{"compound": "monoclinic Ir₂Sr₂Si", "space_group": "No. 15", "system": "(100)-oriented surface, 9.6 Å thick film", "method": "vdW-DF-cx", "remark": "doubtful: it includes the strain energy of another functional's geometry", "surface energy [J/m2]": 1.44}
{"compound": "orthorhombic RhNb", "space_group": "No. 51", "system": "(001)-oriented surface, 9.6 Å thick film", "method": "hybrid DFT (HSE06)", "remark": "doubtful: it includes the strain energy of another functional's geometry", "surface energy [J/m2]": 2.48}
{"compound": "φ-In₂Ag", "space_group": "No. 140", "system": "(100)-oriented surface, 10.2 Å thick film", "method": "DFT-PBEsol", "surface energy [J/m2]": 0.76}
{"compound": "rhombohedral Pd₆La₂B", "space_group": "No. 166", "system": "(0001)-oriented surface, 5.1 Å thick film", "method": "r²SCAN+SOC", "remark": "doubtful: it includes the strain energy of another functional's geometry", "surface energy [J/m2]": 0.95}